DFT results

When rhombohedral cesium hexabromouranate(V) (CsUBr$_6$) (R$\bar{3}$) is calculated with r2SCAN+rVV10, the shear modulus is 7 GPa and the Young's modulus is 19 GPa.

We ran r2SCAN+rVV10 on the orthorhombic La$_5$Pb$_4$ (101) surface (Pnma) and found that its work function is 3.43 eV.

We ran r2SCAN on the (111) surface of B33 HfPt (Cmcm) and found that its adsorption energy of O by r2SCAN is -2.186 eV.

We ran HSE06 on monoclinic AsS$_2$ (C2/m) and found that its calculated least direct gap is 1.83 eV.

We ran r2SCAN on the B2 TiOs (100) surface (Pm$\bar{3}$m) and found that its surface energy is 3.44 J/m2.

When a neutral vacant Sn site in monoclinic HgSnS (P2$_1$/m) is calculated with r2SCAN+rVV10, the change of the net moment by a vacancy is 0.00 μB.

When trigonal ordered HgTe$_{0.2}$Se$_{0.8}$ (P3m1) is calculated with r2SCAN+rVV10, the flatness of the equilibrium shape is 1, the share of the equilibrium shape on its main form of face is 35 % and the mean surface energy of the equilibrium shape is 0.30 J/m².

When the monoclinic ordered GeTe$_{0.2}$Se$_{0.8}$ (010) surface (Cm) is calculated with the study of adsorption in HSE06 (starting from r2SCAN+rVV10's structures), the adsorption energy of CO by HSE06 is -0.05 eV.

We ran r2SCAN on the rhombohedral Dy$_2$Fe$_{14}$Al$_3$ (01$\bar{1}$1) surface (R$\bar{3}$m) and found that its surface energy is 1.90 J/m2.

When the N interstitial in monoclinic Hf$_3$C$_2$O (C2/m) is calculated with r2SCAN (remark: with one O atom pushed out of its site), the volume that one added N atom takes up is 10.6 Å³.

When monoclinic Pr$_3$Si$_2$S$_8$I (C2/c) is calculated with r2SCAN+rVV10, the density is 4.24 g/cm³ and the energy above competing phases is -36 meV/atom. In the lab, it shows a density of 4.326 g/cm³ (monoclinic, single crystal, calculated from X-ray cell).

We ran r2SCAN on the rhombohedral Au$_2$Cd$_3$ (10$\bar{1}$0) surface (R$\bar{3}$m) and found that its work function is 4.16 eV.